[HSE06 + spin-orbit coupling] CaZn2As2 (P-3m1), electrons as charge carriers: (S²σ/τ)_max at room temperature = 21 ×10¹⁰ W/(m K² s), (S²σ/τ)_max at T = 600 K = 55 ×10¹⁰ W/(m K² s), (S²σ/τ)_max at T = 900 K = 90 ×10¹⁰ W/(m K² s)